DFT results

tetragonal Sr2HfSe4 (I4/mmm), lattice parameters set to Ba2HfSe4 values by HSEsol => calculated energy band gap 1.03 eV
MgBi2O6 (C2/m) by r2SCAN meta-GGA => density ρ 8.261 g/cm^3, average nearest-neighbour interatomic distance 2.075 Å, length of lattice vector a 12.34 Å, b-axis lattice constant 3.514 Å, c-axis lattice parameter 5.484 Å, angle β between the conventional lattice vectors a and c 114.4 degrees
tetragonal CsMnOSe (P4/nmm), lattice parameters set to TlMnOSe values by BEEF-vdW => electronic density of states near the Fermi level (within about 0.2 eV) 0.732 states/eV per atom, spin polarisation in the vicinity of the Fermi level 96.02 %, max. atomic spin moment m_s 3.843 Bohr magnetons
orthorhombic MoIn2SbO8 (Cmmm) by DFT (PBEsol) => formation energy -1.72 eV atom⁻¹
rhombohedral BaOsF6 (R-3m), P = 10 GPa by HSE06 hybrid DFT (remark: doubtful: the result may have an error that comes from the set-up or the analysis) => max. atomic spin moment m_s 1.219 Bohr magnetons
monoclinic C14H12F4I2N2 (P2_1/c) by DFT-LDA => electron effective mass 1.80 m_e
MgZnSSe (Pm) by DFT (PBEsol) => average volume per atom 22.5 A^3/atom
monoclinic Pb2HgSn3S6 (C2/m) by WC => formation energy -0.53 eV atom⁻¹